DFT results

* amorphous Ga-Zn oxide (Ga:Zn = 2:1), Zn atom (bonded to 4 O; 3.24 Å from the defect) at an O vacancy holding one H (charge +1; as H on metal; the missing O was bonded to 3 Ga; nearest metals Ga at 1.6 Å, Ga at 2.2 Å, Ga at 2.7 Å, Zn at 3.2 Å and Ga at 3.5 Å): LAK on r2SCAN geometries (remark: such values missed their lab check; a learned potential made the glass) quadrupole coupling C_Q of ⁶⁷Zn 13.6 MHz
* amorphous Ga-Zn oxide (Ga:Zn = 1:1), Zn atom (bonded to 4 O; 2.50 Å from the defect) at interstitial H (charge -1; as a hydroxyl; nearest metals Zn at 2.4 Å, Zn at 2.5 Å, Ga at 2.6 Å, Ga at 2.8 Å and Zn at 3.0 Å): r²SCAN (remark: such values missed their lab check; a learned potential made the glass; metals trap two of the electrons; includes a lasting rearrangement of the glass) quadrupole coupling C_Q of ⁶⁷Zn 33.9 MHz, field-gradient asymmetry η 0.55
* amorphous In-Zn oxide (In:Zn = 2:1), Zn atom (bonded to 4 O; 3.58 Å from the defect) at interstitial H (charge -1; as H on metal; nearest metals In at 1.8 Å, In at 2.0 Å, Zn at 2.9 Å, Zn at 3.1 Å and In at 3.4 Å): LAK on r2SCAN geometries (remark: such values missed their lab check; a learned potential made the glass; usually not the lowest form at this charge) quadrupole coupling C_Q of ⁶⁷Zn 21.0 MHz
* non-crystalline In–Ga–Zn oxide with [In]:[Ga]:[Zn] = 1:4:1, Zn atom (bonded to 4 O; 3.44 Å from the defect) at an O vacancy with one H 3.1 Å away (charge -1; as H on metal; the missing O was bonded to 3 Ga; the metals nearest to the vacant site are Ga at 1.6 Å, Ga at 2.3 Å, Ga at 2.6 Å, Ga at 3.0 Å and Zn at 3.2 Å): LAK on r2SCAN geometries (remark: such values missed their lab check; a learned potential made the glass; it may ionize in a larger cell; metals trap two of the electrons, and in HSE06 such forms are almost never as stable as charge +1; includes a lasting rearrangement of the glass) quadrupole coupling C_Q of ⁶⁷Zn 55.7 MHz
* amorphous In-Zn oxide (In:Zn = 1:5), Zn atom (bonded to 4 O; 3.04 Å from the defect) at interstitial H (charge -1; as H on metal; nearest metals In at 1.8 Å, Zn at 1.8 Å, Zn at 2.8 Å, Zn at 2.9 Å and Zn at 3.0 Å): r²SCAN (remark: such values missed their lab check; a learned potential made the glass; usually not the lowest form at this charge) quadrupole coupling C_Q of ⁶⁷Zn -25.8 MHz, field-gradient asymmetry η 0.30
* non-crystalline In-Zn oxide of metal composition In:Zn = 1:3, Zn atom (bonded to 4 O; 3.89 Å from the defect) at an O vacancy holding one H (charge +1; as H on metal; the missing O was bonded to 1 In and 3 Zn; nearest metals Zn at 1.8 Å, In at 2.1 Å, Zn at 2.5 Å, Zn at 2.6 Å and Zn at 2.9 Å): HSE06 on r2SCAN geometries (remark: such values missed their lab check; a learned potential made the glass) quadrupole coupling C_Q of ⁶⁷Zn 15.1 MHz
* non-crystalline Ga-Zn oxide of metal composition Ga:Zn = 1:5, Zn atom (bonded to 4 O at 1.96 to 2.02 Å), undefected host, quenched structure no. 4: r2SCAN with semicore states (remark: such values missed their lab check; a learned potential made the glass; the sign means little, as η is near 1) quadrupole coupling C_Q of ⁶⁷Zn 5.9 MHz
* non-crystalline In–Ga–Zn oxide with [In]:[Ga]:[Zn] = 4:1:1, Zn atom (bonded to 4 O; 3.55 Å from the defect) at an O vacancy (charge 0; the missing O was bonded to 2 In, 1 Ga and 1 Zn; nearest metals Zn at 1.7 Å, Ga at 2.0 Å, In at 2.4 Å, In at 2.6 Å and Ga at 3.2 Å): r²SCAN (remark: such values missed their lab check; a learned potential made the glass) quadrupole coupling C_Q of ⁶⁷Zn -17.2 MHz, field-gradient asymmetry η 0.58
* non-crystalline In-Zn oxide of metal composition In:Zn = 1:2, Zn atom (bonded to 5 O at 1.99 to 2.18 Å), undefected host, quenched structure no. 5: LAK on r2SCAN geometries (remark: such values missed their lab check; a learned potential made the glass) quadrupole coupling C_Q of ⁶⁷Zn 14.7 MHz
* non-crystalline Ga-Zn oxide of metal composition Ga:Zn = 1:2, Zn atom (bonded to 4 O; 2.89 Å from the defect) at an O vacancy with one H 3.8 Å away (charge -1; as H on metal; the missing O was bonded to 2 Ga and 1 Zn; the metals nearest to the vacant site are Zn at 1.7 Å, Ga at 1.8 Å, Zn at 2.1 Å, Zn at 2.4 Å and Zn at 2.8 Å): r²SCAN (remark: such values missed their lab check; a learned potential made the glass; metals trap two of the electrons, and in HSE06 such forms are almost never as stable as charge +1) quadrupole coupling C_Q of ⁶⁷Zn 24.5 MHz, field-gradient asymmetry η 0.59
* non-crystalline In–Ga–Zn oxide with [In]:[Ga]:[Zn] = 1:1:2, Zn atom (bonded to 4 O; 3.77 Å from the defect) at an O vacancy (charge +2; the missing O was bonded to 2 In, 1 Ga and 1 Zn; nearest metals In at 2.3 Å, Zn at 2.5 Å, Ga at 2.8 Å, In at 2.8 Å and Ga at 3.0 Å): LAK on r2SCAN geometries (remark: such values missed their lab check; a learned potential made the glass) quadrupole coupling C_Q of ⁶⁷Zn -26.6 MHz
* non-crystalline In–Ga–Zn oxide with [In]:[Ga]:[Zn] = 5:1:6, Zn atom (bonded to 4 O at 1.91 to 2.13 Å), undefected host, quenched structure no. 7: r2SCAN with semicore states (remark: such values missed their lab check; a learned potential made the glass) quadrupole coupling C_Q of ⁶⁷Zn 19.2 MHz
* non-crystalline In–Ga–Zn oxide with [In]:[Ga]:[Zn] = 1:1:4, Zn atom (bonded to 4 O; 3.32 Å from the defect) at an O vacancy holding one H (charge -1; as H on metal; the missing O was bonded to 1 In and 2 Zn; nearest metals Zn at 1.6 Å, Zn at 1.8 Å, In at 1.8 Å, Zn at 2.8 Å and In at 2.9 Å): r²SCAN (remark: such values missed their lab check; a learned potential made the glass; metals trap two of the electrons, and in HSE06 such forms are almost never as stable as charge +1) quadrupole coupling C_Q of ⁶⁷Zn 15.1 MHz, field-gradient asymmetry η 0.54
* non-crystalline In–Ga–Zn oxide with [In]:[Ga]:[Zn] = 1:3:2, Zn atom (bonded to 4 O; 3.82 Å from the defect) at interstitial H (charge -1; as a hydroxyl; nearest metals Ga at 2.3 Å, Zn at 2.5 Å, Zn at 3.0 Å, In at 3.2 Å and Zn at 3.4 Å): LAK on r2SCAN geometries (remark: such values missed their lab check; a learned potential made the glass; metals trap two of the electrons, and in HSE06 such forms are almost never as stable as charge +1) quadrupole coupling C_Q of ⁶⁷Zn -17.5 MHz
* non-crystalline In–Ga–Zn oxide with [In]:[Ga]:[Zn] = 1:3:6, Zn atom (bonded to 4 O; 2.81 Å from the defect) at an O vacancy holding two H (charge 0; as two H on metals; the missing O was bonded to 1 Ga and 3 Zn; nearest metals Ga at 1.6 Å, Zn at 2.1 Å, Zn at 2.2 Å, Zn at 2.7 Å and Zn at 3.4 Å): r²SCAN (remark: such values missed their lab check; a learned potential made the glass) quadrupole coupling C_Q of ⁶⁷Zn 10.8 MHz, field-gradient asymmetry η 0.81
* non-crystalline In-Zn oxide of metal composition In:Zn = 1:1, Zn atom (bonded to 5 O at 2.02 to 2.20 Å), undefected host, quenched structure no. 6: r2SCAN with semicore states (remark: such values missed their lab check; a learned potential made the glass) quadrupole coupling C_Q of ⁶⁷Zn 25.5 MHz